DFT results

gaseous Ru(Me-amd), name: (N,N'-dimethylacetamidinato)ruthenium / binary-encounter-Bethe (BEB) theory on Hartree-Fock orbitals with an ωB97M-V threshold (remark: not checked against measurements; its ionization threshold is unsure; Hartree-Fock's electronic state may differ from DFT's; a ground state's spin is unsure) / peak total electron-impact ionization cross section: 21.8 Å² / electron energy at the peak of the ionization cross section: 74 eV